First-principles data

Compound & Symmetry & System & Theory & Remark & Result \\
\hline
ordered Rb$_{1.5}$K$_{0.5}$SnI$_{6}$ & P1, triclinic & - & MACE-MPA-0 (machine-learned potential) & - & shear modulus (VRH average) 2.29 GPa; aggregate Young's modulus Y (VRH) 6.30 GPa; highest Γ-point phonon frequency of the simulation cell 144.4 cm-1; mixing enthalpy with respect to P21/c K$_{2}$SnI$_{6}$ and P21/c Rb$_{2}$SnI$_{6}$ 0.645 meV/atom; Poisson's ratio (Voigt–Reuss–Hill average) 0.376; polycrystalline P-wave velocity 1.669 km s⁻¹ \\
Zr2Ga & P63/mmc & (10-10) surface, 16.7 Å film & DFT (PBEsol) & - & work function Φ 3.81 eV \\
In$_{7}$Cu$_{3}$ & Im-3m, cubic & neutral antisite In on the Cu sublattice, 40-site supercell, μ_Cu at the Cu-rich limit & DFT (r2SCAN) & - & defect formation enthalpy ΔH$_{f}$ 0.81 eV \\
AlHf$_{4}$C$_{2}$Te & P-6m2, hexagonal & neutral antisite Al on the Hf sublattice (site 1 of 2), 32-atom simulation cell & DFT (PBEsol) & - & electronic DOS in a window of about ±0.4 eV centered on the Fermi energy 0.295 states/eV per atom \\
PdMg$_{3}$(11-20) & P6$_{3}$/mmc, hexagonal & film thickness 9.2 Å & hybrid DFT (HSE06) & doubtful & electronic DOS in a window of about ±0.2 eV centered on the Fermi energy 0.415 states/eV per atom \\
Y3PBi2 & P-3m1 & (10-10) surface, 7.3 Å film & DFT (r2SCAN) & - & work function Φ 3.06 eV \\
CuNi$_{2}$Te$_{2}$S$_{4}$ & Cm, monoclinic & - & HSE06+D3(BJ) & - & calculated band-gap energy 0.00 eV \\
Ga$_{3}$PtSr & I4mm, tetragonal & Ag atom occupying a Pt lattice site, site fraction 1/5 & hybrid DFT (HSE06) & - & energy of substitution 1.79 eV \\
Al$_{4}$Ga$_{3}$Ba$_{2}$Ge & P-4m2, tetragonal & neutral antisite Ga on the Al sublattice (site 3 of 3), 40-atom simulation cell & DFT (r2SCAN) & - & electronic DOS in a window of about ±0.4 eV centered on the Fermi energy 0.242 states/eV per atom \\
PdCoGe & P-62m & neutral Ge vacancy (next to 3 Co, 2 Ge and 6 Pd), 27-atom cell & r2SCAN+rVV10 & not the ground state & electronic DOS in a window of about ±0.4 eV centered on the Fermi energy 0.444 states/eV per atom; spin polarization ratio near the Fermi energy -46.90 %; maximum local spin moment 1.876 μ_B \\
RuOsTiSi & F-43m, cubic & Ga atom occupying a Si lattice site, site fraction 1/8 & DFT (PBEsol) & - & electronic DOS in a window of about ±0.4 eV centered on the Fermi energy 0.224 states/eV per atom \\
Sr$_{2}$OPo(100) & P4/nmm, tetragonal & film thickness 9.6 Å & hybrid DFT (HSE06) & - & calculated band-gap energy 1.91 eV \\
Ag$_{3}$Pt(311) & Pm-3m, cubic & film thickness 7.3 Å & hybrid DFT (HSE06) & doubtful: it includes the strain energy of another functional's geometry & specific surface energy 1.16 J/m² \\
D022 Ni$_{3}$Mo & - & neutral Ni vacancy (site 1 of 2), 36-site supercell, μ_Mo at the Mo-rich limit & DFT (r2SCAN) & - & defect formation enthalpy ΔH$_{f}$ 1.60 eV \\
Sr2MgAg & Fm-3m & Ba substituting for Sr, 1 in 16 & rMS-RPBEl & - & electronic DOS in a window of about ±0.4 eV centered on the Fermi energy 0.832 states/eV per atom \\
TaPd8 & I4/mmm & (100) surface, 4.1 Å film & DFT (r2SCAN) & - & specific surface energy 1.95 J/m² \\
VTa$_{2}$O$_{6}$ & C2/m, monoclinic & - & r2SCAN+rVV10 & doubtful & hole conductivity effective mass (directional harmonic mean) 6.301 m_0 \\
BiHfSr$_{2}$O$_{6}$(010) & P2$_{1}$/c, monoclinic & film thickness 11.9 Å & HSE12+SOC & doubtful: this k-mesh is coarse for a metal & valence band maximum below the vacuum level 6.15 eV \\
Ni$_{3}$Co$_{4}$ & P6$_{3}$/m, hexagonal & - & PET-OMat-S (machine-learned potential) & - & lowest optical phonon frequency at Γ (imaginary shown as negative) 153.3 cm-1 \\
LaSc2NO2 & P-3m1 & (11-20) surface, 8.0 Å film & DFT (r2SCAN) & - & specific surface energy 2.01 J/m² \\
NbTi & P4/nmm, tetragonal & - & r2SCAN+rVV10 & - & electronic DOS in a window of about ±0.2 eV centered on the Fermi energy 1.563 states/eV per atom; Fermi-surface average of v$_{F}$ 3.453 10⁵ m/s \\
TlHf$_{2}$C & P6$_{3}$/mmc, hexagonal & S atom occupying a C lattice site, dopant: S, 12.5% & DFT (LDA) & - & electronic DOS in a window of about ±0.4 eV centered on the Fermi energy 0.302 states/eV per atom \\
A15 V3Au & Pm-3n & As substituting for V, 1 in 24 & DFT (r2SCAN) & - & a-axis lattice constant 4.850 Å; doped-site bond distance d$_{avg}$, averaged over the 14 nearest neighbours 2.851 Å; change in average atomic volume 0.622 % \\
FeMnLaSi$_{2}$ & I-4m2, tetragonal & neutral antisite Fe on the Si sublattice, 25-site supercell, all Δμ = 0 relative to the elemental phases & PET-OMat-S (machine-learned potential) & - & defect formation enthalpy ΔH$_{f}$ 2.20 eV \\